DFT results

NbFeCo3Cu3 in P-4m2, tetragonal by SevenNet-l3i5 (machine-learned potential) → heat of formation 0.0 eV per atom